{"compound": "Al", "space_group": "Fm-3m", "system": "in tension along [211], other stresses relaxed", "method": "r2SCAN meta-GGA", "remark": "past the first instability in r2SCAN", "true axial stress σ_t under 15% tensile strain [GPa]": 9.28, "true axial stress σ_t under 17.5% tensile strain [GPa]": 9.45, "true axial stress σ_t under 20% tensile strain [GPa]": 9.37, "true axial stress σ_t under 22.5% tensile strain [GPa]": 9.04}
{"compound": "the reaction acac* + O* → CH3C(O)CHC(CH2)O* + OH* on Ru(0001)", "system": "acac: acetylacetonate", "method": "harmonic transition-state theory on RPBE//rev-vdW-DF2", "log10 of the site-normalized forward rate constant in s⁻¹ at unit coverages, 200 °C": 0.6, "log10 of the site-normalized forward rate constant in s⁻¹ at unit coverages, 300 °C": 2.8, "log10 of the site-normalized forward rate constant in s⁻¹ at unit coverages, 400 °C": 4.4, "log10 of the site-normalized backward rate constant in s⁻¹ at unit coverages, 300 °C": 4.3}
{"compound": "SiO2 with an underlying Si3N4 layer", "system": "N vacancy (charge -3; 4.6 Å into the amorphous Si3N4 from the interface; nearest its centre are Si at 1.4 Å, Si at 1.5 Å and N at 2.4 Å) in a stack", "method": "PBEsol on HSE06 geometries", "remark": "atoms' shifts narrowly missed their lab check; one small model of the interface; atoms move off their sites", "initial-state N 1s BE shift due to the defect for the atom with the lower of 2 distinct values 2.7 Å from its center [eV]": -1.94, "defect-induced ΔE_B(N 1s) (initial state, one atom 2.7 Å from the defect center, higher of 2 distinct values there) [eV]": -1.79, "initial-state shift in the 1s binding energy of one nitrogen atom caused by the defect centered 2.8 Å away [eV]": -1.76, "initial-state shift in the 1s binding energy of one nitrogen atom caused by the defect centered 3.0 Å away [eV]": -1.37, "initial-state Si 2p BE shift due to the defect for the atom with the lower of 2 distinct values 3.1 Å from its center [eV]": -2.82, "defect-induced ΔE_B(Si 2p) (initial state, one atom 3.1 Å from the defect center, higher of 2 distinct values there) [eV]": -1.69}
{"compound": "the gas-phase dissociation SbHMe2 → SbHMe + CH3", "method": "B2GP-PLYP-D3(BJ)//ωB97X-D3(BJ)", "remark": "not checked against measurements", "0 K bond dissociation energy [eV]": 2.39}